Computed values

PBEsol run on Si: silicon with 1 C, 2 O and 2 H added, structure 25d58e finished: E_rel (start = 0) = -6.96 eV